Simulation summary

La2PoI4 [C2/m] was studied in DD-r2SCANH with spin-orbit coupling, where its computed bandgap energy equals 1.9 eV. Within r2SCAN, Na2W2O7 [I4/mmm] is found to have a ΔEf of -2.2 eV per atom. Experiment gives Na2W2O7 (Cmce) a formation enthalpy of -2401 kJ/mol. cubic rubidium magnesium trifluoride was studied in r2SCAN, where its ΔEf equals -3.6 eV per atom. BaGaHSi [P63/mmc] was studied in r2SCAN, where its total magnetic moment per atom equals 0.0 μB per atom. Cu2H2KO10S2 [C2/m] was studied in r2SCAN, where its average volume per atom equals 11 Å³/atom. Within r2SCAN, Mn4OF6 [P42/nmc] is found to have a total magnetic moment per atom of 0.0 μB per atom. Within PBE, the Li-Mg-Tl compound Li2MgTl [F-43m] is found to have a ΔEf of -0.2 eV per atom. Within r2SCAN, Pb5CuF12 (lead copper fluoride) [C2/m] (remark: the magnetic order is undecided) is found to have a max. atomic moment of 0.75 μB, a magnetization of 0.04 T and an E(lowest non-FM order) − E(FM) of 0.0 meV per magnetic atom. Ba3Pb3V4O16 (barium lead vanadium oxide) [R-3m] was studied in r2SCAN, where its computed bandgap energy equals 3.6 eV. In3GaBr4 [Pmma] was studied in r2SCAN+rVV10, where its average volume per atom equals 31 Å³/atom. Within r2SCAN, La2Ni5B4 (lanthanum nickel boride) [C2/m] is found to have a K0 of 147 GPa. S7Te2 [C2] was studied in r2SCAN+rVV10, where its density equals 3.33 g/cc and its cohesive energy of the solid equals 2.91 eV per atom.